First-principles data

Formula, System, Functional, Remark, Shortest bond length O-Ga [Å], Longest bond length O-Ga [Å], Bond length O-Hf (to the adsorbate) [Å]
pristine (010) facet of β-phase Ga₂O₃, "surface O atom (bonded to 2 Ga, and to Hf of the adsorbate; 0.1 Å below the adsorbate-free surface's top heavy atom; one of 2 alike) beside intact adsorbed HfCp(NMe2)3, adsorbed at an areal density of 0.73/nm²", r2SCAN+rVV10, "the surface is metastable, as it has a lower form; partly dissociated, with a bond stretched by over 18%; a bond of the surface opens", 1.88, 1.95, 2.02